Calculated properties

Task: estimate the DFT-r2SCAN result for Cs2TeSeS (space group Cm).
Answer: net magnetization 0.00 Bohr magnetons per atom

Task: estimate the DFT-r2SCAN result for MgBe2AlN3 (space group P63mc).
Answer: net magnetization 0.00 Bohr magnetons per atom

Task: estimate the DFT-r2SCAN result for Zr2Ni2Sn (space group P4/mbm).
Answer: theoretical density 8.14 g/cm³, decomposition energy (negative if stable) 46 meV per atom, cohesive energy of the solid 5.38 eV atom⁻¹ and total density of states (TDOS) at E_F 0.46 per eV per atom

Task: estimate the DFT-r2SCAN result for Ca7ZnTi8O24 (space group R3).
Answer: calculated bandgap 3.28 eV

Task: estimate the DFT-r2SCAN result for RbBiTi2O6 (space group Amm2).
Answer: ΔE_f -2.66 eV atom⁻¹

Q: What does DFT-HSE06 give for Li2Ti(BO3)2 (space group R-3)?
A: The net magnetization is 0.00 Bohr magnetons per atom.

Task: estimate the r²SCAN+rVV10 result for K2BrClF2 (space group Cmcm).
Answer: theoretical density 2.14 g/cm³ and decomposition energy (negative if stable) 73 meV per atom

Task: estimate the r²SCAN with independent particles and HSE06's gap result for RbAuS (space group Cmcm) (gap: HSE06, wavelength: 589, thickness: 500).
Answer: IPA optical dielectric constant 4.60